DFT results

[HSE] Ga3AlP4 [P-43m], Re on Al's site, an ordered alloy: distance from the Re atom to its nearest neighbour, P (charge +2) = 2.30 Å, displacement of the Re atom from the lattice site (charge +2) = 0.02 Å, distance from the Re atom to its nearest neighbour, P (charge +1) = 2.30 Å, displacement of the Re atom from the lattice site (charge +1) = 0.01 Å, distance from the Re atom to its nearest neighbour, P (charge 0) = 2.29 Å, displacement of the Re atom from the lattice site (charge 0) = 0.01 Å